Computed values

When Sc2Ti3Ga4 (P21/c) is calculated with r²SCAN, the K0 is 104 GPa.
We ran r²SCAN on tetragonal Ni2RhZnC (P4/mmm) and found that its average volume of nickel atoms by Bader partitioning is 10.8 Å3, its average volume of rhodium atoms by Bader partitioning is 15.0 Å3, its average volume of zinc atoms by Bader partitioning is 11.9 Å3 and its average volume of carbon atoms by Bader partitioning is 7.5 Å3.